Calculated properties

formula & space group & case & method & remark & result & lab value \\
\hline
wurtzite magnesium telluride & - & Y(Mg), 1 of 24 replaced & DD-r2SCANH & doubtful: the k-mesh, or the interpolation on it, may be too coarse & theoretical widest gap near the Fermi level 3.479 eV; largest spin moment on one atom 0.030 μB & undoped MgTe (β, wurtzite, P63mc): band gap 3.49 eV (direct) \\
AlGa₃As₂Sb₂ & C2 & Vac(As) (q = 0) (next to 2 Al and 2 Ga), supercell size: 48 atoms & HSE06 & doubtful & theoretical widest gap near the Fermi level 0.302 eV; theoretical gap between filled and empty levels 0.000 eV & - \\